Calculated properties

DFT-r2SCAN run on hexagonal SrRh6SbAs3 (No. 187), neutral Rh vacancy (VRh) (4-fold site), 33-atom supercell, referenced to the pure elements finished: formation energy E_f = 0.64 eV
DFT-HSE06 run on Zr2AuC (P21/m), neutral C vacancy, 32-atom cell finished: density of electronic states g(E) within roughly 0.4 eV on either side of the Fermi level = 0.456 states/eV per atom
PET-MAD-S 1.6 (machine-learned potential) run on tetragonal Zr3Ag5 (No. 123) (remark: doubtful: it relaxed to a cell whose proportions differ from the given one's by over 8%) finished: elastic constant C11 = 100.1 GPa, elastic constant C12 = 102.4 GPa, elastic constant C13 = 78.35 GPa, elastic constant C33 = 121.0 GPa, elastic constant C44 = 53.20 GPa
RS-DDH run on tetragonal AlBAs2 (No. 115) finished: calculated widest band gap in the vicinity of the Fermi level = 1.176 eV, calculated E_LUMO − E_HOMO = 1.176 eV